First-principles data

Calculations on CH₃NC(CH₃)NCH₂ adsorbed on the Ni (111) facet with optB88-vdW//rev-vdW-DF2 (remark: the same calculation in rev-vdW-DF2 missed its lab check) yield an adsorption energy (negative if bound) of -2.60 eV and a formation energy (against CH4(g), NH3(g) and H2(g)) of 3.43 eV.
Calculations on PMe3 adsorbed on bare Cu(111) (1.14 intact molecules per nm²) with rev-vdW-DF2 (remark: the same calculation in r2SCAN+rVV10 missed its lab check) yield an adsorption energy (negative if bound) of -1.47 eV.